Calculated properties

At the r²SCAN ΔSCF level, an antimony–carbon defect pair (Sb_Si–Cᵢ) in diamond cubic elemental silicon in Fd3̄m (charge +1, atom: Sb with 4 Si at 2.57 to 2.69 Å, part of the defect) (remark: such values missed their lab check, which had only other elements; one k-point can split like atoms by about 0.3 eV) shows a Sb 3d binding energy minus that of antimony substituting for silicon in charge state +1 of -0.08 eV, a Sb 3d initial-state CLS vs. Sb_Si (q = +1) of -0.03 eV and a final-state contribution to the Sb 3d core-level shift relative to Sb on the Si site in charge state +1 of -0.05 eV. At the r²SCAN ΔSCF level, an aluminum–antimony defect pair (Al_Sn–Sb_Sn) in rutile tin(IV) oxide in P4₂/mnm (charge 0, atom: Sb with 6 O at 1.99 to 2.03 Å, part of the defect) (remark: such values missed their lab check, which had only other elements) shows a Sb 3d binding energy minus that of antimony substituting for tin in charge state +1 of -0.43 eV, a Sb 3d initial-state CLS vs. Sb_Sn (q = +1) of -0.43 eV and a final-state contribution to the Sb 3d core-level shift relative to Sb on the Sn site in charge state +1 of 0.00 eV. According to r²SCAN ΔSCF, substitutional antimony on the gallium site in monoclinic gallium sesquioxide (charge 0, on the Ga site with 6 O at 1.94 to 2.07 Å, atom: Sb with 6 O at 2.12 to 2.37 Å, part of the defect) (remark: such values missed their lab check, which had only other elements) has a Sb 3d binding energy minus that of antimony substituting for gallium in charge state +2 of -2.59 eV, a Sb 3d initial-state CLS vs. Sb_Ga (q = +2) of -2.47 eV and a final-state contribution to the Sb 3d core-level shift relative to Sb on the Ga site in charge state +2 of -0.12 eV. According to r²SCAN ΔSCF, substitutional antimony on the nitrogen site in hexagonal gallium mononitride (charge 0, atom: Sb with 4 Ga at 2.37 to 2.38 Å, part of the defect) (remark: such values missed their lab check, which had only other elements) has a Sb 3d binding energy minus that of antimony substituting for gallium in charge state +2 of -4.64 eV, a Sb 3d initial-state CLS vs. Sb_Ga (q = +2) of -4.30 eV and a final-state contribution to the Sb 3d core-level shift relative to Sb on the Ga site in charge state +2 of -0.34 eV. According to r²SCAN ΔSCF, substitutional antimony on the nitrogen site in beta-trisilicon tetranitride in P6₃/m (charge +2, on the N site with 3 Si at 1.73 Å, atom: Sb with 5 N at 2.33 to 3.00 Å and 3 Si at 2.36 Å, part of the defect) (remark: such values missed their lab check, which had only other elements) has a Sb 3d binding energy minus that of antimony substituting for silicon in charge state +1 of -1.92 eV, a Sb 3d initial-state CLS vs. Sb_Si (q = +1) of -1.59 eV and a final-state contribution to the Sb 3d core-level shift relative to Sb on the Si site in charge state +1 of -0.33 eV.